First-principles data

At the HSE06 level, Al6PAs5(100) surface (C2) (film 6.0 angstroms in thickness) shows a mean nearest-neighbour (NN) spacing of 2.410 angstrom, a film thickness t from the outermost nuclear positions of 4.416 angstrom and a shortest interatomic contact of 2.373 angstrom. At the r2SCAN level, CrIn2TeO8(010) surface (Cmmm) (film 10.3 angstroms in thickness) shows a mean nearest-neighbour (NN) spacing of 1.946 angstrom, a film thickness t from the outermost nuclear positions of 9.387 angstrom and a shortest interatomic contact of 1.829 angstrom. According to r2SCAN, Au2Zr(110) surface (I4/mmm) (film 10.0 angstroms in thickness) has a mean nearest-neighbour (NN) spacing of 2.883 angstrom, a film thickness t from the outermost nuclear positions of 7.599 angstrom and a shortest interatomic contact of 2.865 angstrom. According to r2SCAN, AgBr3(11-20) surface (R-3m) (film 8.4 angstroms in thickness) has a mean nearest-neighbour (NN) spacing of 2.594 angstrom, a film thickness t from the outermost nuclear positions of 6.299 angstrom and a shortest interatomic contact of 2.577 angstrom. At the r2SCAN level, ZrAsS(100) surface (Immm) (film 8.9 angstroms in thickness) shows a mean nearest-neighbour (NN) spacing of 2.527 angstrom, a film thickness t from the outermost nuclear positions of 7.785 angstrom and a shortest interatomic contact of 2.388 angstrom. According to r2SCAN, Ga3Ni2Mn(110) surface (P4/mmm) (film 7.7 angstroms in thickness) has a mean nearest-neighbour (NN) spacing of 2.467 angstrom, a film thickness t from the outermost nuclear positions of 6.387 angstrom and a shortest interatomic contact of 2.360 angstrom. At the r2SCAN level, Ni2SrSb2(100) surface (P4/nmm) (film 4.5 angstroms in thickness) shows a mean nearest-neighbour (NN) spacing of 2.585 angstrom, a film thickness t from the outermost nuclear positions of 2.773 angstrom and a shortest interatomic contact of 2.473 angstrom. According to r2SCAN, GaRh2Sc4(0001) surface (R-3m) (film 14.5 angstroms in thickness) has a mean nearest-neighbour (NN) spacing of 2.742 angstrom, a film thickness t from the outermost nuclear positions of 12.95 angstrom and a shortest interatomic contact of 2.723 angstrom.